Calculated properties

PBEsol run on trigonal BaSb₂O₆ (P3̄1m), -3.6% biaxial strain in the (11-20) plane, other dimensions held finished: mean nearest-neighbor separation = 2.050 Å, d_min(Ba–first shell) = 2.582 Å, longest Ba–X distance (X = first-shell neighbor) = 2.617 Å
PBEsol run on tetragonal PdRuHfSi₂ (I4̄m2), on the lattice of HfRuNiSi2 finished: mean nearest-neighbor separation = 2.398 Å, average nearest-neighbor distance at the 4-coordinate Pd site = 2.326 Å
PBE run on cubic NbSrO₃, -2.25% biaxial strain in the (001) plane, other dimensions held finished: mean nearest-neighbor separation = 2.156 Å, d_min(Sr–first shell) = 2.803 Å, longest Sr–X distance (X = first-shell neighbor) = 2.836 Å
PBEsol run on monoclinic Sn₄S₅Se₃ (Cm), -3.6% uniaxial strain along [010], other dimensions held finished: mean nearest-neighbor separation = 2.588 Å, d_min(Se–first shell) = 2.664 Å, longest Se–X distance (X = first-shell neighbor) = 2.686 Å
PBE run on Ni finished: mean nearest-neighbor separation = 2.488 Å, a-axis lattice constant = 3.519 Å, average nearest-neighbor distance at the 12-coordinate Ni site = 2.488 Å; vs experiment: a = 3.52 Å
PBEsol run on PbTaSe₂S₂, ultrathin sheet finished: mean nearest-neighbor separation = 2.528 Å, vertical distance between the top and bottom atoms = 3.082 Å, a-axis lattice constant = 3.562 Å, unit cell dimension b = 6.973 Å, average nearest-neighbor distance at the 6-coordinate Pb site = 2.863 Å
PBE run on tetragonal NiCoMoSi₆ (I4mm), +3% biaxial strain in the (001) plane, other dimensions held finished: mean nearest-neighbor separation = 2.382 Å, d_min(Mo–first shell) = 2.630 Å, longest Mo–X distance (X = first-shell neighbor) = 2.680 Å
PBEsol run on B2 AlNi, +1.5% biaxial strain in the (001) plane, other dimensions held finished: mean nearest-neighbor separation = 2.504 Å, d_min(Al–first shell) = 2.504 Å, longest Al–X distance (X = first-shell neighbor) = 2.504 Å
PBE+D3(BJ) run on trigonal Bi₃TeSe₂ (P3̄m1), +3% biaxial strain in the (0001) plane, other dimensions held finished: mean nearest-neighbor separation = 3.006 Å, d_min(Bi–first shell) = 2.920 Å, longest Bi–X distance (X = first-shell neighbor) = 3.495 Å
PBEsol run on SnSi5C6 (P3m1), -3% uniaxial strain along [1-100], other dimensions held finished: mean nearest-neighbor separation = 1.886 Å, d_min(Sn–first shell) = 2.033 Å, longest Sn–X distance (X = first-shell neighbor) = 2.178 Å
PBE run on orthorhombic Nb₄CN₃ (Pmm2), +3.38% shear strain between [100] and [001] finished: mean nearest-neighbor separation = 2.192 Å, d_min(C–first shell) = 2.177 Å, longest C–X distance (X = first-shell neighbor) = 2.238 Å
r2SCAN run on monoclinic TiHfC₂ (C2/m), +3.6% biaxial strain in the (100) plane, other dimensions held finished: mean nearest-neighbor separation = 2.254 Å, d_min(C–first shell) = 2.222 Å, longest C–X distance (X = first-shell neighbor) = 2.378 Å
r2SCAN run on tetragonal AlTi₂La₃O₉ (P4/mmm), +2% biaxial strain in the (100) plane, other dimensions held finished: mean nearest-neighbor separation = 2.102 Å, d_min(O–first shell) = 1.880 Å, longest O–X distance (X = first-shell neighbor) = 2.073 Å
PBEsol run on monoclinic SnGe₅Se₆ (Pm), +1% biaxial strain in the (001) plane, other dimensions held finished: mean nearest-neighbor separation = 2.672 Å, d_min(Se–first shell) = 2.641 Å, longest Se–X distance (X = first-shell neighbor) = 3.114 Å
PBE+D3(BJ) run on trigonal Hf₂Sn₂S₇Se (P3m1), on the lattice of Sn2Pt2S7Se finished: mean nearest-neighbor separation = 2.549 Å, average nearest-neighbor distance at the 6-coordinate Hf site = 2.529 Å
r2SCAN+rVV10 run on monoclinic PtSn₂S₃Se₃ (Cm), +2.4% biaxial strain in the (001) plane, other dimensions held finished: mean nearest-neighbor separation = 2.546 Å, d_min(Se–first shell) = 2.524 Å, longest Se–X distance (X = first-shell neighbor) = 2.715 Å
PBE+D3(BJ) run on trigonal ZrS₂ (P3̄m1), on the lattice of TiS2 finished: mean nearest-neighbor separation = 2.493 Å, average nearest-neighbor distance at the 6-coordinate Zr site = 2.493 Å
PBE run on hexagonal TiCrN₂ (P6₃/mmc), on the lattice of CrMoN2 finished: mean nearest-neighbor separation = 2.084 Å, average nearest-neighbor distance at the 6-coordinate Ti site = 2.151 Å
PBE run on Hf3ZrSi4S4 (I4mm), +1.6% biaxial strain in the (100) plane, other dimensions held finished: mean nearest-neighbor separation = 2.607 Å, d_min(S–first shell) = 2.659 Å, longest S–X distance (X = first-shell neighbor) = 3.251 Å
PBEsol run on cubic NiMoSi (F4̄3m), on the lattice of NbNiSi finished: mean nearest-neighbor separation = 2.431 Å, average nearest-neighbor distance at the 4-coordinate Mo site = 2.431 Å
PBEsol run on CsRbClI (P4mm), -3.6% biaxial strain in the (001) plane, other dimensions held finished: mean nearest-neighbor separation = 3.303 Å, d_min(Rb–first shell) = 3.187 Å, longest Rb–X distance (X = first-shell neighbor) = 3.429 Å
PBEsol run on L12 GaFe₃, +1.5% biaxial strain in the (001) plane, other dimensions held finished: mean nearest-neighbor separation = 2.578 Å, d_min(Ga–first shell) = 2.578 Å, longest Ga–X distance (X = first-shell neighbor) = 2.597 Å
PBEsol run on SrHfO3 (Pm-3m), on the lattice of SrRuO3 finished: mean nearest-neighbor separation = 2.116 Å, average nearest-neighbor distance at the 6-coordinate Hf site = 1.954 Å
PBEsol run on body-centered cubic Rb, +3% uniaxial strain along [001], other dimensions held finished: mean nearest-neighbor separation = 4.851 Å, d_min(Rb–first shell) = 4.851 Å, longest Rb–X distance (X = first-shell neighbor) = 4.851 Å